{"formula": "diamond cubic Si", "sg": "Fd-3m", "case": "interstitial Tc, charge 0, spin 1/2, about D2d symmetry, nucleus: Si with 4 Si at 2.36 Å, 6.08 Å from the atom with the most spin, mean of 8 alike", "xc": "HSE06", "remark": "sensitive to the k-mesh", "net unpaired spin inside the atomic Voronoi polyhedron [electrons]": 0.004, "spin-up minus spin-down p occupation in the atom's PAW sphere [electrons]": 0.002}
{"formula": "4H-silicon carbide", "case": "point defect Ta_i, 4H polytype, charge 0, spin 1/2, about C3v symmetry, nucleus: Ta with 6 C at 2.19 to 2.36 Å and 6 Si at 2.25 to 2.48 Å, part of the defect and with the most spin", "xc": "DD-PBE0 on HSE06 geometries", "net unpaired spin inside the atomic Voronoi polyhedron [electrons]": 0.363}